Simulation summary

HSE06 ΔSCF on r²SCAN geometries gives the Sc–Ti complex (ScHf–TiHf) in monoclinic hafnia [P21/c] (charge -1, atom: Sc with 7 O at 2.06 to 2.31 Å, part of the defect) (remark: such values missed their lab check, which had only other elements) a core-level Sc 2p binding-energy shift (relative to Sc on Hf's site at charge -1) of 0.15 eV.